First-principles data

Crystal	Case	Method	Remark	Result
N on O's site in amorphous In-Ga-Zn oxide (In:Ga:Zn = 2:1:2)	at an O site originally bonded to Zn at 2.01 Å, In at 2.08 Å, In at 2.19 Å, In at 2.24 Å	HSE06 hybrid DFT	a learned potential made the glass; not checked against measurements, and a related check on crystals missed; a single hole may be bound too weakly; one site in one model	(+/0) charge transition level below the CBM 0.27 eV; (0/−) charge transition level below the CBM 1.07 eV; (+/0) charge transition level above the VBM 2.11 eV; (0/−) charge transition level above the VBM 1.32 eV
Ge(110) surface with all other surface sites capped by H	reaction Si2H6(g) → Si2H5* + H* (dissociative adsorption) at two bonded surface atoms (bare Ge and bare Ge), 1.36 nm² cell	HSE06-D3(BJ)//r²SCAN+rVV10 with a ωB97M-V cluster correction	r2SCAN+rVV10 missed its lab check on barriers	transition-state energy relative to the adsorbed state 0.88 eV; apparent activation energy (TS relative to the separated reactants) 0.33 eV; ΔE‡_rev 2.13 eV; effective energy barrier (largest climb from any state to any later state on the path) 0.88 eV